Ni2Te3O8 [C2/c] by r2SCAN+U => single-axis rms displacement u_rms (Ni, 298 K) 0.079 Å, single-axis rms displacement u_rms (Te, 298 K) 0.079 Å, single-axis rms displacement u_rms (O, 298 K) 0.095 Å